First-principles data

Calculations on an additional S atom in a-WSi2 (in one cell, at the most stable site, with nearby atoms Si 2.32, W 2.37, W 2.43, W 2.56, Si 2.58 Å away) with r2SCAN (remark: a most stable site has a host atom moved to another place, and a lower one may have been missed; a learned potential made the glass) yield a S vib. freq. (lowest of 3, fixed host) of 301 cm^-1, a vibrational wavenumber of S in the frozen host (intermediate of three modes) of 317 cm^-1 and a vibrational frequency ν_max of S (highest of 3 modes, fixed host) of 375 cm^-1.